{"formula": "ordered Mg0.5Zn0.5Te", "sg": "R-3m, No. 166", "xc": "CHGNet 0.3.0 (machine-learned potential)", "volume [A^3/atom]": 25.5}
{"formula": "Mg2NiCd2Zn", "sg": "F222, No. 22", "case": "+2% strain along [100], no Poisson relaxation", "xc": "r²SCAN", "electronic density of states near the Fermi level (within about 0.4 eV) [states/eV per atom]": 0.292, "E(ε) − E(0) [meV per atom]": 1.600, "uniaxial stress (tension positive) [GPa]": 1.847}
{"formula": "ordered W0.5Mo0.5Ge0.5Si1.5", "sg": "Cm, No. 8", "xc": "PET-MAD-S 1.6 (machine-learned potential)", "volume [A^3/atom]": 13.7}
{"formula": "TaSnPt2S8", "sg": "P2/m, No. 10", "xc": "r2SCAN+D3(BJ)", "volume [A^3/atom]": 20.3}
{"formula": "ZrPtS4", "sg": "P2/m, No. 10", "xc": "PBE+D3(BJ)", "enthalpy of formation [eV atom⁻¹]": -0.97}
{"formula": "Pt2Fe3", "sg": "Immm, No. 71", "xc": "PBE", "magnetization M [μB/atom]": 1.84}
{"formula": "Sn2InN", "sg": "P6_3/mmc, No. 194", "xc": "LDA", "remark": "without LO-TO splitting", "top zone-centre optical mode [cm-1]": 201}
{"formula": "AgScTa2O7", "sg": "P4/mmm, No. 123", "xc": "PBEsol", "enthalpy of formation [eV atom⁻¹]": -2.34}
{"formula": "MoSb2", "sg": "Pnnm, No. 58", "xc": "WC", "volume [A^3/atom]": 23.5}
{"formula": "TaRu2Al", "sg": "P4/mmm, No. 123", "case": "sheared by +5.4% between the [100] and [001] axes", "xc": "PET-OMat-S (machine-learned potential)", "remark": "without LO-TO splitting", "top zone-centre optical mode [cm-1]": 358}
{"formula": "Rh2CdGe3", "sg": "Fmm2, No. 42", "xc": "LAK", "electronic density of states near the Fermi level (within about 0.2 eV) [states/eV per atom]": 0.399}
{"formula": "Nb2CAs MAX phase", "sg": "P63/mmc", "case": "-1.2% biaxial strain in the (0001) plane", "xc": "r²SCAN", "a-axis lattice constant [Å]": 3.305, "c lattice constant [Å]": 12.00, "D_calc [g/cm3]": 7.983, "nearest-neighbor distance averaged over all atoms [Å]": 2.332, "min. As–1NN distance [Å]": 2.669, "longest As–neighbour distance in the first coordination sphere [Å]": 2.669, "observed": "unstrained Nb2CAs (MAX phase, P63/mmc): a = 3.31, c = 11.9 Å; unstrained Nb2CAs (P63/mmc): density = 8.025 g/cm³ (theoretical density from lattice parameters)"}
{"formula": "ordered Si0.5Ge0.5", "sg": "Pmma, No. 51", "xc": "PBE", "volume [A^3/atom]": 22.1}
{"formula": "ordered GeS0.25Se0.75", "sg": "Pm, No. 6", "case": "(001)-plane biaxial strain: -0.8%", "xc": "rev-vdW-DF2", "E(ε) − E(0) [meV per atom]": 1.063, "mean in-plane stress (negative in compression) [GPa]": -0.844}
{"formula": "GeSiO4", "sg": "P-421m", "case": "-1.2% biaxial strain in the (100) plane", "xc": "PBEsol", "theoretical energy gap [eV]": 3.06}
{"formula": "YSc2In3N6", "sg": "C2/m", "xc": "revTPSS", "average electron effective mass [m_e]": 0.20}
{"formula": "AuHgPbP2", "sg": "Cm, No. 8", "case": "uniaxial [001] strain of -2.4%", "xc": "PBE", "theoretical energy gap [eV]": 0.00}
{"formula": "TaAl3", "sg": "I4/mmm, No. 139", "case": "in the VAl3 lattice", "xc": "MACE-MPA-0 (machine-learned potential)", "GH [GPa]": 141.6, "VRH Young's modulus [GPa]": 346.5, "second-order elastic constant C11 [GPa]": 309.1, "second-order elastic constant C12 [GPa]": 201.1, "second-order elastic constant C13 [GPa]": 104.8, "second-order elastic constant C33 [GPa]": 443.8}
{"formula": "ordered Rb0.5K0.5DyS2", "sg": "C2/m, No. 12", "xc": "PBE", "volume [A^3/atom]": 27.1}
{"formula": "Mg3Cu2O5", "sg": "I4/mmm, No. 139", "xc": "revPBE", "electronic density of states near the Fermi level (within about 0.2 eV) [states/eV per atom]": 0.269}
{"formula": "Y2AlBN4", "sg": "Cm, No. 8", "case": "pressurized to 10 GPa", "xc": "PBE", "remark": "doubtful", "reciprocal of the direction-averaged inverse hole effective mass [m_e]": 1.894}
{"formula": "Ba2CaTi3O9", "sg": "Amm2", "xc": "MACE-MPA-0 (machine-learned potential)", "volume [A^3/atom]": 12.9}
{"formula": "W3P", "sg": "I-42m, No. 121", "xc": "PBEsol", "enthalpy of formation [eV atom⁻¹]": -0.19}
{"formula": "ScAlO3", "sg": "R3c, No. 161", "xc": "SevenNet-0+D3(BJ) (machine-learned potential)", "GH [GPa]": 97.51, "VRH Young's modulus [GPa]": 250.2, "second-order elastic constant C11 [GPa]": 364.8, "second-order elastic constant C12 [GPa]": 169.3, "second-order elastic constant C13 [GPa]": 114.7, "second-order elastic constant C33 [GPa]": 250.7, "observed": "ScAlO3 (perovskite, Pnma): shear modulus = 140 GPa (isotropic aggregate)"}
{"formula": "AuAg", "sg": "R-3m", "case": "started as CuPt type", "xc": "SCAN", "remark": "doubtful: it includes the strain energy of another functional's geometry", "enthalpy of formation [eV atom⁻¹]": -0.05, "observed": "Ag0.5Au0.5 (alloy, Fm-3m): formation enthalpy = -0.95 kcal/mol (solid solution)"}
{"formula": "Mn2PCl", "sg": "R-3m, No. 166", "xc": "PET-OMat-S (machine-learned potential)", "remark": "doubtful: it relaxed to a cell whose proportions differ from the given one's by over 8%", "lowest ω_opt(Γ) (< 0 if imaginary) [cm-1]": -64.19}
{"formula": "ordered MgS0.5Te0.5", "sg": "P3m1, No. 156", "case": "(0001)-plane biaxial strain: +2%, cell clamped out of plane", "xc": "PBEsol", "E(ε) − E(0) [meV per atom]": 6.499, "mean in-plane stress (negative in compression) [GPa]": 1.816}
{"formula": "GaAl2PAs2", "sg": "P3m1, No. 156", "case": "pressurized to 1.5 GPa", "xc": "PBEsol", "lowest ω_opt(Γ) (< 0 if imaginary) [cm-1]": 58.47, "mean high-frequency relative permittivity": 10.07}
{"formula": "3R-WSe2", "sg": "R3m", "xc": "HSE06@PBE", "theoretical energy gap [eV]": 1.42, "observed": "WSe2 (P63/mmc): band gap = 1.22 eV (indirect)"}
{"formula": "Pb3S2Se", "sg": "P-3m1", "case": "+1.6% biaxial strain in the (0001) plane, other dimensions held", "xc": "HSE06", "theoretical minimum direct energy gap [eV]": 0.600}
{"formula": "ordered Cd0.5Zn0.5Se", "sg": "P3m1, No. 156", "xc": "MACE-MPA-0 (machine-learned potential)", "B0 [GPa]": 47}
{"formula": "Cd4HgZnS6", "sg": "Cm, No. 8", "case": "pressurized to 4 GPa", "xc": "WC", "theoretical energy gap [eV]": 0.77}